Calculated properties

rev-vdW-DF2 run on reaction Ru(tmm)* → Ru(CH2C(CH)CH2)* + H* on Ru(0001) precovered with 11.8 O per nm², 1.02 nm² cell, tmm: trimethylenemethane (remark: this method puts whole depositions too far uphill) finished: reaction energy relative to isolated adsorbed species, without coadsorbate interactions = 0.99 eV
RPBE//rev-vdW-DF2 run on MoBr4(ads) → MoBr3(ads) + Br(ads) on Mo(110) at a Br precoverage of 5.3 nm⁻², in-plane cell area 1.12 nm² (remark: this method puts whole depositions too far uphill; it may split as it lands; the layer rearranges into a higher form than its reference, and a lower one may exist) finished: reaction energy relative to isolated adsorbed species, without coadsorbate interactions = -1.00 eV
rev-vdW-DF2//r2SCAN+rVV10 run on amorphous SiO2 with a methylated surface, used as a model of SiOCH, having 2.8 Si-CH3 and 1.4 OH per square nanometer, reaction [CH2O3S]H* + RuO4 → [CH2O3S]ORuO2(OH)* at a full inhibitor layer of methanesulfonic acid (bound by MeSO3H + OH* → CH3SO3* + H2O; 0.7 per nm²), A = 1.45 nm² per cell (remark: not checked against measurements; one patch of a glass that a learned potential made; the slab may have a lower form) finished: adsorbed-product state energy with respect to the isolated reactants = -0.57 eV